First-principles data

Crystal	Symmetry	Case	Theory	Remark	Result
ReWS2Se2	P3m1	-	GGA-PBE	-	density of states within about 0.2 eV of the Fermi level 0.481 states/eV per atom
Mn3Ru3AsP2	No. 174	-	GGA-PBEsol	-	density of states within about 0.2 eV of the Fermi level 0.645 states/eV per atom; spin polarisation near the Fermi level -6.06 %; largest spin moment on one atom 3.377 μB
KAlNb2O6	No. 123	-	r²SCAN	-	density of states within about 0.2 eV of the Fermi level 0.181 states/eV per atom
Ga2Se2Te	No. 160	lattice parameters set to Sb2Se2Te values	optB88-vdW	doubtful	density of states within about 0.2 eV of the Fermi level 0.464 states/eV per atom
Li2TlSe2	No. 139	-	r²SCAN	-	density of states within about 0.2 eV of the Fermi level 0.505 states/eV per atom
NiAg3	No. 221	-	GGA-PBE	doubtful	density of states within about 0.2 eV of the Fermi level 0.599 states/eV per atom
bcc silicon	-	-	GGA-PBEsol	-	density of states within about 0.2 eV of the Fermi level 0.455 states/eV per atom; mean Fermi velocity 18.13 10⁵ m/s; energy relative to the Pm-3m structure 142.4 meV/atom
beta-LiAg	No. 221	-	GGA-PBE	-	density of states within about 0.2 eV of the Fermi level 0.295 states/eV per atom; shear modulus (Hill average) 13.04 GPa; Young's modulus (Hill average) 35.53 GPa; elastic constant C11 46.97 GPa; elastic constant C12 40.73 GPa; elastic constant C44 30.15 GPa
Sb2S2Te	No. 139	pressure: 4 GPa	r²SCAN	doubtful	density of states within about 0.2 eV of the Fermi level 0.098 states/eV per atom
CdCrO2	No. 11	-	revPBE	-	density of states within about 0.2 eV of the Fermi level 0.312 states/eV per atom; spin polarisation near the Fermi level 58.15 %; largest spin moment on one atom 2.858 μB
Co3Ni	No. 187	-	r²SCAN	-	density of states within about 0.2 eV of the Fermi level 0.744 states/eV per atom; mean Fermi velocity 3.759 10⁵ m/s; spin polarisation near the Fermi level -66.51 %; largest spin moment on one atom 1.808 μB
C15 ZrV2	Fd-3m	+1% biaxial strain in the (110) plane	GGA-PBE	-	density of states within about 0.2 eV of the Fermi level 1.874 states/eV per atom
B19 WIr	Pmma	-	LDA (VWN)	-	density of states within about 0.2 eV of the Fermi level 0.626 states/eV per atom; mean Fermi velocity 5.760 10⁵ m/s
diplatinum silicide (Pt2Si)	No. 194	-	r²SCAN	-	density of states within about 0.2 eV of the Fermi level 0.355 states/eV per atom
HfMoO4F2	No. 47	pressure: 2 GPa	DFT-LDA	-	density of states within about 0.2 eV of the Fermi level 0.244 states/eV per atom
bismuth (Bi)	No. 51	Pmma before structural optimization	r2SCAN+D3(BJ)	doubtful	density of states within about 0.2 eV of the Fermi level 0.503 states/eV per atom
NbMoN2	No. 164	-	GGA-PBE	-	density of states within about 0.2 eV of the Fermi level 0.390 states/eV per atom
HfNb2MoN4	No. 8	-	GGA-PBE	-	density of states within about 0.2 eV of the Fermi level 0.326 states/eV per atom
WMoN3F3	No. 8	-	PW91	-	density of states within about 0.2 eV of the Fermi level 0.390 states/eV per atom
WNbCN	No. 187	lattice parameters set to HfNbCN values	GGA-PBEsol	-	density of states within about 0.2 eV of the Fermi level 0.498 states/eV per atom; mean Fermi velocity 4.629 10⁵ m/s
magnesium silicon arsenide (MgSiAs2)	No. 166	-	GGA-PBEsol	-	density of states within about 0.2 eV of the Fermi level 0.410 states/eV per atom; mean Fermi velocity 6.480 10⁵ m/s
RhPtAl2	No. 12	-	GGA-PBEsol	-	density of states within about 0.2 eV of the Fermi level 0.570 states/eV per atom; mean Fermi velocity 5.209 10⁵ m/s; shear modulus (Hill average) 69.29 GPa; Young's modulus (Hill average) 185.1 GPa; Poisson's ratio (Hill average) 0.336; longitudinal speed of sound in a polycrystal 5.224 km/s
LiSb2	No. 63	+1.5% equibiaxial strain in (100)	DFT-LDA	-	density of states within about 0.2 eV of the Fermi level 0.338 states/eV per atom
Pt2Pb7Sn	No. 8	+0.5% equibiaxial strain in (001)	GGA-PBEsol	doubtful: the k-mesh, or the interpolation on it, may be too coarse	density of states within about 0.2 eV of the Fermi level 0.535 states/eV per atom
Hg2PBr	No. 160	lattice parameters set to Hg2PI values	PBE+D3	-	density of states within about 0.2 eV of the Fermi level 0.127 states/eV per atom
TaNbP2	Pmm2	-	rSCAN	-	density of states within about 0.2 eV of the Fermi level 0.097 states/eV per atom
Fe3C	Cmcm	at 6 GPa	r2SCAN+rVV10	-	density of states within about 0.2 eV of the Fermi level 0.617 states/eV per atom; spin polarisation near the Fermi level -36.25 %; largest spin moment on one atom 2.266 μB
Co2FeIn	No. 225	lattice parameters set to Co2FeAl values	LAK	doubtful	density of states within about 0.2 eV of the Fermi level 0.346 states/eV per atom; spin polarisation near the Fermi level -14.50 %
NaZn2	No. 191	-	r²SCAN	-	density of states within about 0.2 eV of the Fermi level 0.347 states/eV per atom
L12 LuAl3	-	lattice parameters set to LuGa3 values	rev-vdW-DF2	-	density of states within about 0.2 eV of the Fermi level 0.336 states/eV per atom; shear modulus (Hill average) 62.22 GPa; Young's modulus (Hill average) 146.9 GPa; elastic constant C11 158.8 GPa; elastic constant C12 35.53 GPa; elastic constant C44 62.60 GPa
TiSi2-type titanium digermanide	-	-0.75% equibiaxial strain in (001)	DFT-LDA	-	density of states within about 0.2 eV of the Fermi level 0.375 states/eV per atom
BiAs	F-43m	-	GGA-PBEsol	-	density of states within about 0.2 eV of the Fermi level 0.467 states/eV per atom; energy relative to the R3m structure 316.7 meV/atom